Computed values

With PBE+D3(BJ), we obtain for monoclinic ordered Mg0.5Zn0.5Cl2 [P2/m] (using the MgCdCl4 cell parameters) a total (electronic + ionic) dielectric constant of 8.3.
Calculations on ZnSc2O4 spinel with DFT-LDA yield a total (electronic + ionic) dielectric constant of 15.9.
With GGA-PBEsol, we obtain for triclinic Na2H6SeSO10 [P1] a total (electronic + ionic) dielectric constant of 5.7.
Calculations on cubic Na2NiF6 (sodium nickel fluoride) [Fm-3m] with GGA-PBE yield a total (electronic + ionic) dielectric constant of 25.0.
Calculations on ZnSn3O4 [I4mm] (+2% uniaxial strain along [001], other dimensions held) with PBE+D3(BJ) yield a total (electronic + ionic) dielectric constant of 15.9.
Calculations on cubic CdSc2S4 (cadmium scandium sulfide) [Fd-3m] with GGA-PBEsol (remark: doubtful) yield a total (electronic + ionic) dielectric constant of 16.5.
As measured, unstrained SrTiO3 (Pm-3m) has a static permittivity of 300 (microwave). Calculations on tetragonal SrTiO3 (strontium titanium oxide) [P4mm] (using the BaTiO3 cell parameters) with RPBE+U yield a total (electronic + ionic) dielectric constant of 138.1.
With GGA-PBEsol, we obtain for GaAlPAs [R3m] (+0.5% biaxial strain in the (11-20) plane) (remark: doubtful) a total (electronic + ionic) dielectric constant of 12.7.
In the lab, PbTiO3 (P4mm) shows a static permittivity of 200 (ceramic, approximate). With revPBE+U, we obtain for tetragonal perovskite PbTiO3 a total (electronic + ionic) dielectric constant of 25.9.
With GGA-PBEsol, we obtain for orthorhombic Zn3S2Se [Imm2] a total (electronic + ionic) dielectric constant of 9.5.
As measured, unstrained LaLuO3 (perovskite, Pnma) has a static permittivity of 22 (single crystal). With GGA-PBE, we obtain for trigonal LaLuO3 (lanthanum lutetium oxide) [P3m1] (+1.6% strain along the [0001] axis, no transverse cell relaxation) a total (electronic + ionic) dielectric constant of 24.9.
With GGA-PBEsol, we obtain for antifluorite K2PtCl6 [Fm-3m] a total (electronic + ionic) dielectric constant of 8.4.